Computed values

Formula, Space group, Case, Method, Remark, Result
B19 MoIr, Pmma, -, r2SCAN + SOC + Boltzmann transport, the same calculation in r2SCAN missed its lab check; the phonons aren't converged, "a-axis phonon-limited resistivity at 295 K 14.4 μΩ·cm; phonon-limited electrical resistivity along b at 295 K 12.6 μΩ·cm; electrical resistivity due to phonon scattering at 295 K, current along c 13.3 μΩ·cm; average electrical resistivity over crystal directions at 295 K, phonon scattering only 13.4 μΩ·cm"
T1-Mo5Si3, -, DFT-r2SCAN optimised crystal structure, PBEsol + Boltzmann transport with a constant mean free path, the same calculation in r2SCAN missed its lab check, "normal Hall coefficient at 295 K (low field along a, negative for n-type conduction) -3.08 ×10⁻¹⁰ m³/C; low-field ordinary RH (295 K, H ∥ c) -0.097 ×10⁻¹⁰ m³/C; orientationally averaged weak-field ordinary Hall coefficient at 295 K -2.08 ×10⁻¹⁰ m³/C"